Simulation summary

Formula & Case & Method & Result \\
\hline
gaseous Ta(NH2)4Br & - & ωB97X-D3(BJ) & permanent dipole moment 4.88 D \\
gaseous NbCl5(C2H4) & name: pentachloro(ethylene)niobium & ωB97M-V without VV10//ωB97X-D3(BJ) & total dipole moment 1.81 D \\
gaseous Ga(C4H10NO)(tBu)2 (C4H10NO has SMILES CNCCC[O-]) & from the crystal with space group Pbcn, 8 formula units per primitive cell & rev-vdW-DF2 & total dipole moment 4.78 D; average gallium–oxygen bond length 1.870 Å; average gallium–carbon bond length 2.022 Å; average gallium–nitrogen bond length 2.171 Å \\